Simulation summary

crystal, space group, system, method, result
AgCd2Ga, R3m, on the lattice of AgZn2Ga, r²SCAN+SOC, density of states within about 0.2 eV of the Fermi energy 0.244 states/eV per atom; average band velocity magnitude at E_F 10.97 10⁵ m/s
Hf2 Rh3 Ti1, P4/mmm, -, SCAN+rVV10, density of states within about 0.2 eV of the Fermi energy 0.887 states/eV per atom
KInSi, P-6m2, on the lattice of KGaSi, PBEsol+D3(BJ), density of states within about 0.2 eV of the Fermi energy 0.193 states/eV per atom; average band velocity magnitude at E_F 3.656 10⁵ m/s
Al3 Ti2, Fdd2, -, LDA, density of states within about 0.2 eV of the Fermi energy 0.608 states/eV per atom
Au1 In1 Sb1, P4/nmm, -, HSE06, density of states within about 0.2 eV of the Fermi energy 0.332 states/eV per atom
Ga3AlN3As, P3m1, -, LDA, density of states within about 0.2 eV of the Fermi energy 0.131 states/eV per atom
Bi2 Ca1 Zr1, R-3m, -2.4% uniaxial deformation along [1-100], r²SCAN, density of states within about 0.2 eV of the Fermi energy 0.226 states/eV per atom; average band velocity magnitude at E_F 5.673 10⁵ m/s; strain energy E_s 3.323 meV/atom; stress along the uniaxial loading direction (positive for tension) -1.459 GPa
tantalum monoxide, P4/nmm, -, HSE06, density of states within about 0.2 eV of the Fermi energy 0.538 states/eV per atom; average band velocity magnitude at E_F 4.524 10⁵ m/s